Calculations on C on Y's site in YAG (Y3Al5O12) in Ia-3d with DFT-HSE06 (remark: this charge state isn't settled) yield a distance from the C atom to its nearest neighbour, O (charge -4) of 1.45 Å and a displacement of the C atom from the lattice site (charge -4) of 2.60 Å.
With DFT-HSE06, we obtain for a carbon substitutional on lanthanum (C(La)) in rhombohedral perovskite LAO a distance from the C atom to its nearest neighbour, O (charge +1) of 1.27 Å, a displacement of the C atom from the lattice site (charge +1) of 1.60 Å, a distance from the C atom to its nearest neighbour, O (charge -1) of 1.34 Å, a displacement of the C atom from the lattice site (charge -1) of 1.10 Å, a distance from the C atom to its nearest neighbour, O (charge -2) of 1.51 Å and a displacement of the C atom from the lattice site (charge -2) of 1.15 Å.